{"formula": "AlReSi", "sg": "Cmcm, no. 63", "xc": "r2SCAN", "net moment [μB/atom]": 0.00}